[HSE] Nb4W2C5 in C2, vanadium incorporated on the W sublattice, 16.7% V: DOS within ~0.4 eV of E_F = 0.316 states/eV per atom
[rVV10] Hf4S4SeTe3 in P3m1, Br substituting for S (site 2 of 4), 1 in 12: DOS within ~0.4 eV of E_F = 0.339 states/eV per atom
[HSE] Pd8AgZn2 in C2/m, neutral Ag-on-Pd antisite (site 1 of 4), 33-atom cell: DOS within ~0.4 eV of E_F = 0.395 states/eV per atom
[GGA-PBEsol] YWO4 in Cmmm: DOS within ~0.4 eV of E_F = 0.439 states/eV per atom
[r²SCAN] BaCu3S3 in R-3, Cl substituting for S, 1 in 12 (remark: doubtful: the average over energy may be far from the value at the Fermi level itself, and can even change the other way): DOS within ~0.4 eV of E_F = 0.501 states/eV per atom
[SOGGA] LaVOSe2 in C2/m, Co incorporated on the vanadium sublattice (12-fold site), 1 in 6: DOS within ~0.4 eV of E_F = 0.662 states/eV per atom, spin polarisation of the electronic states near the Fermi level = 60.59 %, net spin magnetization integrated over the cell = 11.41 μB, largest local spin magnetic moment μ_spin = 2.072 μB
[HSE12s] Zr4AlGe7 in C2, neutral Al vacancy defect, 48-atom cell: DOS within ~0.4 eV of E_F = 0.246 states/eV per atom
[vdW-DF2] ScPt6In in P4/mmm: DOS within ~0.4 eV of E_F = 0.712 states/eV per atom
[HSE] Mg2TiRh4In in P4/mmm, neutral In vacancy, 32-atom cell: DOS within ~0.4 eV of E_F = 0.306 states/eV per atom
[GGA-PBEsol] Ba2Mn2CoNiP4 in C222: DOS within ~0.4 eV of E_F = 0.547 states/eV per atom, arithmetic mean of the Voigt and Reuss shear moduli = 62.02 GPa, Hill-averaged Young's modulus = 153.3 GPa, ω_max(Γ) of the simulation cell = 423.6 cm⁻¹, formation energy referenced to the I-4m2 phases of BaMnCoP2 and BaMnNiP2 = -7.135 meV/atom, ν (Hill average) = 0.236
[HSE] Ti2GeN in P63/mmc: DOS within ~0.4 eV of E_F = 0.431 states/eV per atom
[HSE] Ti3Co2Ni2Zn in Cm: DOS within ~0.4 eV of E_F = 0.283 states/eV per atom, spin polarisation of the electronic states near the Fermi level = 95.45 %, largest local spin magnetic moment μ_spin = 1.684 μB
[GGA-PBEsol] YAu3Ga2 in C2/m: DOS within ~0.4 eV of E_F = 0.347 states/eV per atom
[r²SCAN] Zr4InC2Se in P-6m2, Hf incorporated on the Zr sublattice (site 2 of 2), 1 in 16: DOS within ~0.4 eV of E_F = 0.232 states/eV per atom
[r²SCAN+rVV10] ZrCuGeAs in P4/nmm, Zn incorporated on the Cu sublattice, 1 in 8: DOS within ~0.4 eV of E_F = 0.222 states/eV per atom
[MS-B86bl] Hf2Ta5MoC6 in P1, neutral Hf vacancy (site 1 of 2), 28-atom cell: DOS within ~0.4 eV of E_F = 0.344 states/eV per atom
[r²SCAN+SOC] CaRhBi2 in P4/nmm, Cd substituting for Bi (8-fold site), 1 in 16: DOS within ~0.4 eV of E_F = 0.605 states/eV per atom
[r²SCAN] Zr8C4N3O in R-3m: DOS within ~0.4 eV of E_F = 0.256 states/eV per atom
[r²SCAN+rVV10] Hf5Si3 in P63/mcm, Cu substituting for Si, 1 in 12: DOS within ~0.4 eV of E_F = 0.474 states/eV per atom
[SOGGA] Co9PdB4P2 in Cmme, middle pair: DOS within ~0.4 eV of E_F = 0.993 states/eV per atom, spin polarisation of the electronic states near the Fermi level = -16.07 %, net spin magnetization integrated over the cell = 5.057 μB, largest local spin magnetic moment μ_spin = 0.507 μB
[HSE] SrZn2In in R3m: DOS within ~0.4 eV of E_F = 0.389 states/eV per atom
[r²SCAN+SOC] AlB2-type ScB2 in P6/mmm, Sn substituting for Sc, 1 in 8: DOS within ~0.4 eV of E_F = 0.287 states/eV per atom
[GAM] Fe13Ge3 in Pm-3m: DOS within ~0.4 eV of E_F = 0.731 states/eV per atom, spin polarisation of the electronic states near the Fermi level = -46.72 %, largest local spin magnetic moment μ_spin = 2.752 μB
[GGA-PBEsol] Ta4NbW11 in P-4m2, Hf incorporated on the W sublattice (site 2 of 7), 9.09% Hf: DOS within ~0.4 eV of E_F = 0.622 states/eV per atom